DFT results

vdW-DF-C09 gives LiZnSc4Ni2 (P4/mmm) (remark: doubtful: it includes the strain energy of another functional's geometry) a formation energy referenced to the P4/mmm phases of LiSc2Ni and ZnSc2Ni of -13.32 meV per atom.